Computed values

DFT-r2SCAN run on tetragonal As₄Mn₄Tl₃ (space group I4/mmm) finished: V/N = 23.4 Å³ per atom
LAK run on rhombohedral P₆Si₅Zn₃ (space group R3) finished: V/N = 19.6 Å³ per atom
r²SCAN+rVV10 run on Rb2CuPd2S4 (space group Pm) finished: V/N = 23.8 Å³ per atom
DFT-r2SCAN run on Li3Pd12CuB2 (space group Cm) finished: V/N = 14.0 Å³ per atom